According to DFT-HSE06, Bi24OsAs7S48 (P1) has a calculated band gap of 1.19 eV.

According to DFT-HSE06, ordered Mg<sub>0.2</sub>Hg<sub>0.4</sub>Cd<sub>0.4</sub>Te (Cm, monoclinic) has a calculated band gap of 1.16 eV.

At the a hydrogen-like model (on r2SCAN's band mass) level, Sn on B's site in NaB3 (P4/mbm) (remark: a hydrogen-like estimate) shows a defect donor level below the conduction band edge of 0.09 eV and a deepest defect transition level, from the nearer of the VBM and CBM of 0.09 eV.

At the DFT-HSE06 level, ordered Cd<sub>0.5</sub>Zn<sub>0.5</sub>Te (P-4m2, tetragonal) shows a calculated band gap of 1.82 eV.

According to r2SCAN+rVV10, Ta<sub>2</sub>Ni<sub>3</sub>Se<sub>8</sub>(110) (Pbam, orthorhombic) has an electron affinity at the semilocal level of 4.84 eV and an E<sub>vac</sub> − E<sub>VBM</sub> (semilocal DFT) of 5.30 eV.

According to DFT-r2SCAN, Ag<sub>5</sub>SiO<sub>4</sub> (Pnnm, orthorhombic) has a hole effective mass in the heaviest direction of 2.43 m0, a separation ΔE between the top valence band and the next lower band at the hole band edge of 0.11 eV, a minimum energy spacing between the highest and second-highest valence bands near the band edge of 0.05 eV and a depth of the highest opposite-spin valence state below the valence band maximum of 0.00 eV.

At the HSEsol level, SrCd<sub>23</sub>Be<sub>6</sub>Se<sub>30</sub> (P1, triclinic) shows a formation energy per atom of -0.79 eV/atom.

At the DFT-r2SCAN level, Cu<sub>3</sub>VSe<sub>4</sub> (I-42m, tetragonal) shows a density of 5.58 g/cm3, an energy above the convex hull of competing phases of 148 meV atom⁻¹ and a cohesive energy (E<sub>coh</sub>) of 3.74 eV/atom.

At the DFT-r2SCAN level, H in an interstitial position in YCu<sub>4</sub>In (F-43m, cubic) shows a binding energy of a single interstitial H atom of -0.56 eV, a partial atomic volume of a single added H atom of 5.1 Å³ and a ΔM<sub>tot</sub> of the cell on adding one H atom of 0.00 μ_B.

According to DFT-r2SCAN, the (001) surface of Sc2Co5B4 (Fmmm) (no spin) has a specific surface energy of 2.77 J m-2.

According to DFT-r2SCAN, Ti2TaC3 (P-3m1) has a volume of 10.5 Å3/atom.

According to a hydrogen-like model (on r2SCAN's band mass), a Sb substitutional in Si (remark: a hydrogen-like estimate) has a HSE06 donor ionization energy of 0.03 eV and a distance of the deepest charge transition level from the closer band edge, calculated with HSE06 of 0.03 eV.